Computed values

Formula, Space group, Case, Theory, Remark, Elastic strain energy per atom under a tensile strain of 1% [meV per atom], Elastic strain energy per atom under a tensile strain of 2.5% [meV per atom], Elastic strain energy per atom under a tensile strain of 5% [meV per atom], Elastic strain energy per atom under a tensile strain of 7.5% [meV per atom], Elastic strain energy per atom under a tensile strain of 10% [meV per atom], Elastic strain energy per atom under a tensile strain of 11.5% [meV per atom]
PtSi, Pnma, "MnP-type structure, axes b < a < c, in tension along [100], other stresses relaxed", r2SCAN, "in r2SCAN the structure is unstable, or nearly so, even before it's strained", 0.9, 5.4, 18.9, 36.6, 57.4, 70.0